DFT results

According to the bands' velocities (r²SCAN, with PBEsol's spin-orbit correction), rhombohedral Sc₂SbAs in No. 166 (spin-orbit: if heavy) has a plasma energy ħω_p calculated with r2SCAN, including any SOC shift of 2.73 eV. At the the bands' velocities (r²SCAN, with PBEsol's spin-orbit correction) level, trigonal In₅KTe₆ in No. 164 (spin-orbit: if heavy) shows a plasma energy ħω_p calculated with r2SCAN, including any SOC shift of 3.75 eV. At the the bands' velocities (r²SCAN, with PBEsol's spin-orbit correction) level, orthorhombic TaScB₄ in No. 71 (spin-orbit: if heavy) shows a plasma energy ħω_p calculated with r2SCAN, including any SOC shift of 4.32 eV. At the the bands' velocities (r²SCAN, with PBEsol's spin-orbit correction) level, ZrTaB4 in P6/mmm (spin-orbit: if heavy) shows a plasma energy ħω_p calculated with r2SCAN, including any SOC shift of 7.32 eV. According to the bands' velocities (r²SCAN, with PBEsol's spin-orbit correction), ScHfZrN3 in Imm2 (spin-orbit: if heavy) has a plasma energy ħω_p calculated with r2SCAN, including any SOC shift of 6.99 eV. According to the bands' velocities (r²SCAN, with PBEsol's spin-orbit correction), cubic AlZn₃Ir₄ in No. 229 (spin-orbit: if heavy) has a plasma energy ħω_p calculated with r2SCAN, including any SOC shift of 6.45 eV. At the the bands' velocities (r²SCAN, with PBEsol's spin-orbit correction) level, hexagonal GaInHf₄C₂ in No. 187 (spin-orbit: if heavy) shows a plasma energy ħω_p calculated with r2SCAN, including any SOC shift of 4.07 eV. At the the bands' velocities (r²SCAN, with PBEsol's spin-orbit correction) level, rhombohedral HfSc₂B₆ in No. 166 (spin-orbit: if heavy) shows a plasma energy ħω_p calculated with r2SCAN, including any SOC shift of 5.68 eV. At the the bands' velocities (r²SCAN, with PBEsol's spin-orbit correction) level, WRhPd in Imm2 (spin-orbit: if heavy) shows a plasma energy ħω_p calculated with r2SCAN, including any SOC shift of 6.21 eV. According to the bands' velocities (r²SCAN, with PBEsol's spin-orbit correction), rhombohedral Pt₂Te₃ in No. 166 (spin-orbit: if heavy) has a plasma energy ħω_p calculated with r2SCAN, including any SOC shift of 2.91 eV. According to the bands' velocities (r²SCAN, with PBEsol's spin-orbit correction), trigonal PtTeSe in No. 156 (spin-orbit: if heavy) has a plasma energy ħω_p calculated with r2SCAN, including any SOC shift of 2.48 eV. According to the bands' velocities (r²SCAN, with PBEsol's spin-orbit correction), orthorhombic V₂TaP in No. 63 has a plasma energy ħω_p calculated with r2SCAN, including any SOC shift of 3.33 eV. According to the bands' velocities (r²SCAN, with PBEsol's spin-orbit correction), Hf5Zr2N2 in C2/m has a plasma energy ħω_p calculated with r2SCAN, including any SOC shift of 2.37 eV. At the the bands' velocities (r²SCAN, with PBEsol's spin-orbit correction) level, Hf3ZrB4 in Pmm2 (spin-orbit: if heavy) shows a plasma energy ħω_p calculated with r2SCAN, including any SOC shift of 4.91 eV. At the the bands' velocities (r²SCAN, with PBEsol's spin-orbit correction) level, hexagonal Bi₂AlRh₃ in No. 193 (spin-orbit: if heavy) shows a plasma energy ħω_p calculated with r2SCAN, including any SOC shift of 3.69 eV. At the the bands' velocities (r²SCAN, with PBEsol's spin-orbit correction) level, orthorhombic NiLuSi₃ in No. 65 (spin-orbit: if heavy) shows a plasma energy ħω_p calculated with r2SCAN, including any SOC shift of 4.39 eV.